Calculated properties

At the r²SCAN+rVV10 with HSE06 band edges level, a substitutional phosphorus impurity at the molybdenum site in 2H-MoTe2 (remark: such peaks were too low in GaN; this method missed its lab check on levels) shows a luminescence band maximum for radiative capture of a hole by the defect with charge -1 of 0.62 eV.